First-principles data

Q: What does MACE-MPA-0 (machine-learned potential) give for Ag3Au3Cu2 (P-4m2) (biaxially strained by +3% in the (001) plane, cell otherwise fixed)?
A: The elastic strain energy is 18.89 meV/atom and the mean in-plane normal stress in the tension-positive convention is 5.547 GPa.

Task: estimate the DFT (PBEsol) result for CCr2HfN2 (P3m1) (remark: doubtful: it includes the strain energy of another functional's geometry).
Answer: E_f -0.7 eV atom⁻¹

Q: What does r2SCAN meta-GGA give for O6Sr2TiZr (Pmm2)?
A: The volume per atom is 13 A^3/atom.

Q: What does DFT (PBE) give for Ag8KLuSb4 (C2/m) (under 3 GPa)?
A: The volume per atom is 22 A^3/atom.

Q: What does DFT-LDA give for Ir3O8Rh (Cmmm)?
A: The lowest optical-branch frequency at the BZ center (negative for an imaginary mode) is 164.2 cm-1.

Q: What does r2SCAN+rVV10 give for Ge2IrNi3Si2 (Pm) ((001) plane strained biaxially by +1%)?
A: The density of states N(E) averaged over approximately EF ± 0.2 eV is 0.277 states/eV per atom.

Task: estimate the PET-OMat-S (machine-learned potential) result for CoFeN2 (P-4m2).
Answer: E_f -0.1 eV atom⁻¹

Task: estimate the DFT (PBEsol) result for MgO2Zn (R-3m) (remark: without LO-TO splitting).
Answer: highest phonon wavenumber at q = 0 (without LO–TO splitting) 535 cm-1